Calculations on a self-trapped hole center in the peroxide configuration (q = +2) in a low-density (5.53 g/cm³) a-InGaZnO4 model (within a few Å of an O site at the valence band maximum, originally coordinated to one Ga (1.95 Å) and three Zn (1.97, 2.04, 2.08 Å)) with HSE06 (relaxed in HSE06) (remark: a learned potential made the glass; not checked against measurements, and a related check on crystals missed; one site in one model) yield an effective U parameter (correlation energy) of -1.36 eV.